First-principles data

DFT (PBE) predicts that a sheet of VMoSe2Te2 (on the lattice of WMoSe2Te2) has a magnetic moment of 0.15 μ_B/atom.